DFT results

Within r2SCAN, of the electrons alone, GeHf$_{2}$I$_{4}$N$_{2}$ (Amm2, #38) is found to have a birefringence δ of 0.670 and a refractive index n of 2.520.